First-principles data

[r2SCAN meta-GGA] CeHSe (P63/mmc): mean Bader atomic volume of cerium = 19.6 Å³, mean Bader atomic volume of hydrogen = 8.1 Å³, mean Bader atomic volume of selenium = 29.3 Å³